Computed values

At the r2SCAN level, Ba2PtCu (P21/m) shows a min. NN distance for Pt of 2.635 Å.